rev-vdW-DF2 gives the band of the rock of CH3 bonded to Si (mixed with the rock of CH3 bonded to Si and W; the higher in wavenumber of 2 such; one mode per cell) at the reacting site after the step SiMe3(NMe2) → SiMe3* + NMe2* on adsorbate-free W(110) (1.1 nm² cell) (remark: such values missed their lab check in r2SCAN+rVV10; the product may have lower forms) a harmonic vibrational frequency of 799 cm-1.
r²SCAN+rVV10 predicts that the band of the antisymmetric C-H stretch of CH3 bonded to Mo and Si (2 modes per cell) at the reacting site after the step SiMe3(NMe2) → SiMe3* + NMe2* on adsorbate-free Mo(110) (1.1 nm² cell) (remark: such values missed their lab check in r2SCAN+rVV10; the product may have lower forms) has an intensity-weighted mean harmonic frequency of 3096 cm-1, an anharmonic vibrational frequency in the Morse approximation of 2965 cm-1 and an ω_harm (D in place of H) of 2294 cm-1.
PBEsol predicts that the band of the bend of CH bonded to two C and Rh (the 5th highest in wavenumber of 6 such; 2 modes per cell) at the reacting site after the step RuCp2 → Ru(C5H5)* + C5H5* on bare Rh(111) (1.0 nm² cell) (remark: such values missed their lab check in r2SCAN+rVV10; the product may have lower forms) has an intensity-weighted mean harmonic frequency of 861 cm-1.
HSE06 at r²SCAN's lattice predicts that N on O's site next to N on O's site in rhombohedral LaAlO3 in R-3c (charge +2, C1 symmetry, local vibrational mode: the only one, mainly a stretch of N-N) (remark: its lab check passed, but had no case like this) has a harmonic frequency of 1510 cm-1.
r²SCAN+rVV10 gives the band of the C-H stretch of CH bonded to two C and Ru (5 modes per cell) at the reacting site after the step RuCp2 → Ru(C5H5)* + C5H5* on (2×2)-O/Ir(111), 0.25 ML in fcc hollow sites (1.0 nm² cell) (remark: such values missed their lab check in r2SCAN+rVV10; the product may have lower forms) an intensity-weighted mean harmonic frequency of 3232 cm-1, an anharmonic vibrational frequency in the Morse approximation of 3106 cm-1 and an ω_harm (D in place of H) of 2404 cm-1.
PBEsol predicts that the band of the C-H stretch of CH bonded to two C (5 modes per cell) at the reacting site after the step O-H* + SiPh(OMe)3 → O-SiPh(OMe)2* + MeOH on hydroxylated (0001) surface of α-Al₂O₃ at a bridging OH coverage of 15.3 nm⁻² (1.4 nm² cell) (remark: such values missed their lab check in r2SCAN+rVV10; the product may have lower forms) has an intensity-weighted mean harmonic frequency of 3092 cm-1.
PBEsol predicts that the band of the antisymmetric C-H stretch of CH3 bonded to Si (6 modes per cell) at the reacting site after the step SiMe3(NMe2) → SiMe3* + NMe2* on bare monoclinic ZrO2(-111) (1.3 nm² cell) (remark: such values missed their lab check in r2SCAN+rVV10; the product may have lower forms) has an intensity-weighted mean harmonic frequency of 3030 cm-1.
PBEsol predicts that the band of the Si-N stretch of NH2 bonded to Hf and Si (the higher in wavenumber of 2 such; one mode per cell) at the reacting site after the step N-H* + N-Hf(NH2)3* → (N)2Hf(NH2)2* + NH3 (earlier: HfCl4 binds at N-H and loses Cl as HCl, then NH3 replaces the grafted group's Cl with NH2, releasing HCl (three times)) on β-Si3N4(0001) with 6.0 NH2 and 6.0 NH per nm² (1.5 nm² cell) (remark: such values missed their lab check in r2SCAN+rVV10; the product may have lower forms) has a harmonic vibrational frequency of 797 cm-1.
RPBE at r²SCAN's lattice predicts that the magnesium-hydrogen pair (Mg_{C}–Hᵢ) in C in #227 (charge -1, Cs symmetry, local vibrational mode: the 2nd highest of 4, mostly of atoms other than the defect's H and Mg) (remark: may depend on the cell's size and k-points) has a harmonic frequency of 1393 cm-1.
r2SCAN gives the vacancy-hydrogen pair (v_{Si}–Hᵢ) in beta-SiC (3C polytype, charge -1, C3v symmetry, local vibrational mode: the highest of 2, mainly a stretch of C-H) a harmonic frequency of 3005 cm-1, a wavenumber ν̃ in the harmonic approximation for ²H on the defect's H site of 2203 cm-1 and an ω_harm (one ¹²C → ¹³C, 1.10 Å from defect H) of 2996 cm-1.
rev-vdW-DF2 gives the band of the Ga-N stretch of NH bonded to Ga and Hf (mixed with the Ga-N stretch of NH2 bonded to Ga and Hf; one mode per cell) at the reacting site after the step N-H* + HfCl4 → N-HfCl3* + HCl on GaN(101̄0) surface with each top-layer Ga capped by one NH₂ and each top-layer N by one H (1.0 nm² cell) (remark: the product may have lower forms) a harmonic vibrational frequency of 486 cm-1.
rev-vdW-DF2 gives the band of the scissor of CH2 bonded to C and Zn (one mode per cell) at the reacting site before the step ZnEt* → Zn* + Et* (earlier: ZnEt2 dissociates at its bond to Et) on bare Ru(0001) (1.0 nm² cell) (remark: such values missed their lab check in r2SCAN+rVV10) a harmonic vibrational frequency of 1396 cm-1.
r²SCAN+rVV10 predicts that the band of the O-H stretch of hydrogen-bonded OH bonded to Si (one mode per cell) at the reacting site before the step Hf-O-H* + SiMe3(NMe2) → Hf-O-SiMe3* + HNMe2 (earlier: HfCl4 binds at O-H and loses Cl as HCl, then H2O replaces the grafted group's Cl with OH, releasing HCl (three times)) on α-cristobalite SiO₂(101) with a single-silanol density of 4.9 nm⁻² (1.6 nm² cell) (remark: such values missed their lab check in r2SCAN+rVV10) has a harmonic vibrational frequency of 3333 cm-1 and an ω_harm (D in place of H) of 2433 cm-1.
PBEsol gives the band of the O-H stretch of weakly hydrogen-bonded OH bonded to Hf (2 modes per cell) at the reacting site after the step Mo(CO)6 → Mo(CO)5* + CO on hydroxylated monoclinic HfO2(-111), with 2.3 terminal OH and 2.3 bridging OH per nm² (1.3 nm² cell) (remark: such values missed their lab check in r2SCAN+rVV10; the product may have lower forms) an intensity-weighted mean harmonic frequency of 3689 cm-1.
PBEsol gives the band of the bend of OH bonded to two Zn (the lower in wavenumber of 2 such; one mode per cell) at the reacting site before the step O-H* + Si(OEt)4 → O-Si(OEt)3* + EtOH on a-InGaZnO₄ with 6.9 surface OH sites per nm² (1.2 nm² cell) (remark: such values missed their lab check in r2SCAN+rVV10; one small patch, and a learned potential made the glass; less sure, as it couples to atoms that were held) a harmonic vibrational frequency of 543 cm-1.
PBEsol predicts that the band of the umbrella of CH3 bonded to O (2 modes per cell) at the reacting site after the step Si-H* + SiPh(OMe)3 → Si-SiPh(OMe)2* + MeOH on 2×1-reconstructed (100) face of silicon with one hydrogen atom chemisorbed on every dimer atom (1.2 nm² cell) (remark: the product may have lower forms) has an intensity-weighted mean harmonic frequency of 1393 cm-1.
RPBE at r²SCAN's lattice predicts that the carbon-lanthanum pair (CO–LaZr) in HfZrO₄ in #7 (polar orthorhombic phase, Hf and Zr in alternate (001) planes, charge -1, at a 4-fold site of O, C1 symmetry, local vibrational mode: the only one, an asymmetric Hf-C-Zr stretch) (remark: its lab check passed, but had no case like this) has a harmonic frequency of 853 cm-1.
PBEsol at r²SCAN's lattice predicts that the aluminum-oxygen pair (Al_{Y}–Oᵢ) in bixbyite Y₂O₃ (charge +2, C1 symmetry, local vibrational mode: the 2nd highest of 3) (remark: its lab check passed, but had no case like this) has a harmonic frequency of 643 cm-1.
r²SCAN+rVV10 gives the band of the rock of CH3 bonded to N (the 3rd highest in wavenumber of 3 such; one mode per cell) at the reacting site after the step SiMe3* → SiMe2* + Me* (earlier: SiMe3(NMe2) dissociates at its bond to NMe2) on adsorbate-free Al(111) (1.1 nm² cell) (remark: such values missed their lab check in r2SCAN+rVV10; the product may have lower forms) a harmonic vibrational frequency of 1103 cm-1 and an ω_harm (D in place of H) of 843 cm-1.
r²SCAN+rVV10 gives the band of the symmetric Mo-O stretch of O bonded to Ga and Mo (one mode per cell) at the reacting site after the step MoO2Cl2 → MoO2Cl* + Cl* on pristine GaAs(110) (1.4 nm² cell) (remark: the product may have lower forms) a harmonic vibrational frequency of 880 cm-1.
r2SCAN gives the hafnium-phosphorus pair (HfGe–PGe) in alpha-quartz GeO₂ in #152 (charge +1, C1 symmetry, local vibrational mode: the 6th highest of 9, in a phonon gap) (remark: its lab check passed, but had no case like this) a harmonic frequency of 657 cm-1.
r²SCAN+rVV10 gives the band of the C-H stretch of CH3 bonded to N (the 3rd highest in wavenumber of 3 such; one mode per cell) at the reacting site after the step Hf(NMe2)4 → Hf(NMe2)3* + NMe2* on p(2×2) buckled-dimer reconstruction of clean Ge(100) (1.3 nm² cell) (remark: the product may have lower forms) a harmonic vibrational frequency of 2851 cm-1, an anharmonic vibrational frequency in the Morse approximation of 2722 cm-1 and an ω_harm (D in place of H) of 2063 cm-1.
r²SCAN+rVV10 predicts that the band of the rock of CH3 bonded to N (the 3rd highest in wavenumber of 3 such; 2 modes per cell) at the reacting site after the step SiMe3(NMe2) → SiMe3* + NMe2* on bare (010) surface of β-Ga₂O₃ (1.4 nm² cell) (remark: such values missed their lab check in r2SCAN+rVV10; the product may have lower forms) has an intensity-weighted mean harmonic frequency of 1133 cm-1 and an ω_harm (D in place of H) of 843 cm-1.
PBEsol predicts that the band of the Al-N stretch of NH bonded to Al and Hf (one mode per cell) at the reacting site after the step N-H* + Hf(NMe2)4 → N-Hf(NMe2)3* + HNMe2 on AlN(101̄0) surface with each top-layer Al capped by one NH₂ and each top-layer N by one H (0.9 nm² cell) (remark: the product may have lower forms) has a harmonic vibrational frequency of 784 cm-1.
HSE06 at r²SCAN's lattice gives the carbon-carbon pair (CAs–CAs) in CuAu-I ordered InGaAs₂ in #115 (In and Ga in alternate (001) planes (the real alloy is mostly random), charge +2, C1 symmetry, local vibrational mode: the 2nd highest of 4 found about its light atoms) a vibrational wavenumber in the harmonic approximation using a cell with 64 sites and a single k point of 427 cm-1.
PBEsol predicts that nitrogen at the sulfur position (NS) in tungstenite (WS₂) in #194 (2H polytype, at the measured lattice, charge 0, C3v symmetry, local vibrational mode: the 3rd highest of 3, mostly of atoms other than the defect's N, in a phonon gap) (remark: its lab check passed, but had no case like this) has a harmonic frequency of 195 cm-1.